| Compound | Symmetry | Case | Method | Remark | E_f [eV] |
|---|---|---|---|---|---|
| O3-LiCoO2 | - | neutral vacancy on the lithium sublattice (V_{Li}), 28-atom cell, from the pure elements | DFT (PBEsol) | - | 2.81 |
| TaNb3N4 | Pmm2 | neutral vacancy on the niobium sublattice (V_{Nb}) (site 2 of 3), 32-atom cell, from the pure elements | DFT (PBEsol) | - | 2.12 |
| ferroelectric orthorhombic ZrO2 | - | neutral hydrogen in an interstitial position (H_{i}), 24-atom cell, O-rich | DFT (PBEsol) | - | 2.09 |
| Ru4Ge3Si | R3 | neutral Ru-on-Si antisite, 32-atom cell, from the pure elements | DFT (r2SCAN) | - | 2.86 |
| In4AlAsP4 | Cm | neutral aluminum antisite on the phosphorus site (Al_{P}) (site 1 of 4), 30-atom cell, from the pure elements | DFT (LDA) | doubtful: it includes the strain energy of another functional's geometry | 2.87 |
| Si6C5Ge | Pmm2 | neutral C vacancy (site 3 of 3), 48-atom cell, from the pure elements | DFT (PBEsol) | - | 3.42 |
| TaPtS2Se2 | P-3m1 | neutral oxygen in an interstitial position (O_{i}), 24-atom cell, from the pure elements | MACE-MPA-0 (machine-learned potential) | doubtful: it includes the strain energy of another functional's geometry | 0.37 |
| Ta2WMoSe8 | Pmm2 | neutral vacancy on the selenium sublattice (V_{Se}) (next to 2 Ta and 1 W), 24-atom cell, from the pure elements | PET-OMat-S (machine-learned potential) | doubtful: it includes the strain energy of another functional's geometry | 2.77 |
| pyrochlore Cd2Ta2O7 | - | neutral vacancy on the oxygen sublattice (V_{O}) (4-fold site), 44-atom cell, from the pure elements | SevenNet-l3i5 (machine-learned potential) | - | 3.87 |
| Ti2AlN MAX phase | - | neutral aluminum self-interstitial (Al_{i}), 32-atom cell, from the pure elements | DFT (PBEsol) | - | 3.32 |
| TaNbO5 | Pmm2 | neutral vacancy on the niobium sublattice (V_{Nb}), 28-atom cell, from the pure elements | DFT (PBE) | - | 12.68 |
| TiNbRu4Al2 | R-3m | neutral vacancy on the aluminum sublattice (V_{Al}), 32-atom cell, from the pure elements | DFT (r2SCAN) | doubtful: it includes the strain energy of another functional's geometry | 5.49 |
| MgC4H4O4 | C2 | neutral vacancy on the oxygen sublattice (V_{O}) (site 2 of 2), 26-atom cell, from the pure elements | DFT (PBE) | doubtful: it includes the strain energy of another functional's geometry | 4.73 |
| Nb2CO | P-6m2 | neutral boron in an interstitial position (B_{i}), 36-atom cell, from the pure elements | DFT (PBE) | - | 1.20 |
| Mo2SSe2Te | P3m1 | neutral molybdenum antisite on the sulfur site (Mo_{S}), 24-atom cell, from the pure elements | DFT (LDA) | doubtful: it includes the strain energy of another functional's geometry | 5.66 |
| β-ZrSi | Cmcm | neutral Si vacancy, 24-atom cell, Si-rich | DFT (PBEsol) | - | 3.12 |